First-principles data

Within HSE06, the (100) facet of BaMgY₂O₅ (space group Immm) (7.5 Å film) is found to have a calculated Eg of 3.6 eV.

Within r2SCAN, a (111) thin film of Pd₂Ni₆N (about 8 Å thick (on the ordered crystal's own axes)) is found to have a calculated Eg of 0.0 eV.